Simulation summary

According to ωB97M-V//ωB97X-D3(BJ), the gas-phase reaction Hf(N(CH3)2)3Cp + SiH3OH → Hf(N(CH3)2)3(OSiH3) + CpH (second reactant: a molecular model of a lone silanol, in its smallest model; surface modeled: silica) (remark: not checked against measurements) has an activation enthalpy at 298 K (from separated reactants, singlet path) of 45.9 kJ/mol.
According to r2SCAN+rVV10, Ir(111) slab, initially bare, with F surface coverage of 23.6 atoms per square nanometre (periodic surface cell, 0.76 nm² in area) (remark: a rebuilt layer, which a real surface needn't reach; from a provisional projection) has a mean F-Ir ICOHP (added F bonded to 1 Ir) of -4.74 eV and a mean F-Ir bond order ICOBI (added F bonded to 1 Ir) of 0.60.
According to RPBE//rev-vdW-DF2, the reaction Mo((CH3)3CN)2(CH3NCH2)(N(CH3)2)* → Mo((CH3)3CN)2(N(CH3)2)* + CH3NCH2* on Mo(110) (remark: this method puts whole depositions too far uphill) has a reaction energy (each species adsorbed separately) of -0.71 eV.
At the harmonic transition-state theory on optB88-vdW//rev-vdW-DF2 level, the F-transfer step from adsorbed CF2O to the Co(0001) surface, CF2O* → CFO* + F* (remark: the same calculation in rev-vdW-DF2 missed its lab check on barriers) shows a log10 of the forward rate constant in s⁻¹ (200 °C) of 12.4, a log10 of the forward rate constant in s⁻¹ (300 °C) of 12.5, a log10 of the forward rate constant in s⁻¹ (400 °C) of 12.5, a log10 of the backward rate constant in s⁻¹ (300 °C, per site at unit coverages) of 2.6 and a log10 of the reaction probability per collision from the gas (300 °C) of -0.2.
At the rev-vdW-DF2 level, the reaction Ti(CH3CH(CH3)O)4(NH2)* → Ti(CH3CH(CH3)OH)(CH3CH(CH3)O)3(NH)* on N/Ti-terminated TiN(100) (remark: this method puts whole depositions too far uphill) shows a reaction energy (each species adsorbed separately) of 1.35 eV.
At the HSE06 on r2SCAN+rVV10 geometries level, wurtzite Al0.67Sc0.33N doped with 8.33% Ga on the cation sites ((0001) layer under equibiaxial strain of -3%, one Al28Sc16Ga4N48 special quasi-random cell, domain-wall-free polarity inversion through the h-BN-like layered structure) (remark: not checked against measurements) shows a switching barrier of 475.9 meV per formula unit.
According to HSE06, monoclinic (P21/c) HfO2 with Zr on 75% of the cation sites, with the dopants filling adjacent cation planes in turn, normal to the polar phase's a axis (stress-free, Zr24Hf8O64 cell) has a calculated band gap (counting any defect levels) of 5.30 eV.
According to transition-state theory on r2SCAN+rVV10, the reaction HfCp(NMe2)3 → C11H22HfN3* + H* (by C-H scission; HfCp(NMe2)3 = (cyclopentadienyl)tris(dimethylamido)hafnium) at a full inhibitor layer of octylphosphonic acid (bound by OctPO3H2 → PC8H18O3* + ½ H2; 5.4 per nm²), less one molecule per cell, on bare W(110) surface (1.48 nm² periodic slab, gas held at 10 Pa) (remark: not checked against measurements; a surface atom is drawn up, over an unknown barrier; from a constrained structure, not a true saddle; the reference layer relaxed to a lower form; with estimated vibrations) has a log10 of the prefactor of the reaction from the adsorbed state in s⁻¹ (250 °C) of 8.2 and a log10 of the rate constant of the reaction from the adsorbed state in s⁻¹ (250 °C) of -73.0.
At the PBE0-D3(BJ)//ωB97X-D3(BJ) level, the gas-phase dissociative ionization e⁻ + SnCl2(AsH3) → SnCl(AsH3)⁺ + Cl + 2 e⁻ (remark: not checked against measurements) shows a thermochemical threshold energy at 0 K of 10.37 eV.
At the r²SCAN level, a Ga atom (bonded to 5 O; to 4 O without the defect; 2.72 Å from the defect) at interstitial H (charge -1; as a hydroxyl; nearest metals Ga at 2.4 Å, Ga at 2.6 Å, Ga at 2.7 Å, Ga at 2.8 Å and Ga at 2.9 Å) in Ga2O3 (amorphous) (remark: not checked against measurements; a learned potential made the glass; metals trap two of the electrons, and in HSE06 such forms are almost never as stable as charge +1; includes a lasting rearrangement of the glass; without the cell's charged background, about 0.2 eV higher per unit of positive charge; with the core hole its sign may differ) shows an initial-state Ga 1s binding-energy shift (relative to its element's mean in the defect-free film) of -0.07 eV and an initial-state Ga 1s binding-energy shift (relative to the same atom without the defect) of -0.28 eV.
According to r²SCAN, a Zn atom (bonded to 4 O at 1.96 to 2.02 Å) in amorphous InGaZnO4 of low density (5.24 g/cm³) (defect-free, quenched sample 4) (remark: such values missed their lab check; a learned potential made the glass; the sign means little, as η is near 1) has a quadrupole coupling C_Q of ⁶⁷Zn of 14.0 MHz and a field-gradient asymmetry η of 0.90.
At the rev-vdW-DF2 on r2SCAN+rVV10 geometries level, one HF molecule in a-Si:H with 10 at.% H (H12Si108 model) (remark: not checked against measurements; a learned potential made the glass; for the intact gas, which may also react with the glass) shows a solution energy at the lowest site (from the free gas, negative if bound, median over 5 cells) of -0.32 eV.